Simulation summary

According to HSE, a Ti_Hf-v_O pair in polar orthorhombic HfO₂ in Pca2₁, No. 29 (charge +1, spin 1/2, on the O site with 4 Hf at a mean 2.18 Å, about C1 symmetry, nucleus: Hf with 7 O at 2.03 to 2.26 Å, 3.36 Å from the atom with the most spin) (remark: hardly checked against measurements for such a metal; the electron may be partly the host's own; the isotropic part lacks core polarization) has an isotropic ¹⁷⁷Hf hyperfine coupling a of 10.5 MHz and an axial ¹⁷⁷Hf hyperfine coupling b (A∥ = a + 2b) of -0.31 MHz.

According to PBEsol on HSE06 geometries, C on O's site next to N on O's site in HfZrO4 in Pc (polar orthorhombic phase, Hf and Zr in alternate (001) planes, charge 0, spin 1/2, on the O site with 2 Hf and 2 Zr at a mean 2.19 Å and the O site with 2 Hf and 2 Zr at a mean 2.19 Å, about C1 symmetry, nucleus: Hf with 6 O at 2.02 to 2.22 Å and 1 N at 2.41 Å, 3.63 Å from the atom with the most spin) (remark: the isotropic part lacks core polarization) has an isotropic ¹⁷⁷Hf hyperfine coupling a of 37.3 MHz and an axial ¹⁷⁷Hf hyperfine coupling b (A∥ = a + 2b) of 2.19 MHz.

According to r2SCAN on HSE06 geometries, N on O's site next to P on Si's site in HfSiO4 in I41/amd (charge -1, spin 1/2, about C1 symmetry, nucleus: Hf with 8 O at 2.17 to 2.30 Å, with the most spin) (remark: hardly checked against measurements for such a metal; this charge is never the stable one; the orbital term is left out, and may be large; the isotropic part lacks core polarization) has an isotropic ¹⁷⁷Hf hyperfine coupling a of -124 MHz and an axial ¹⁷⁷Hf hyperfine coupling b (A∥ = a + 2b) of -13.8 MHz.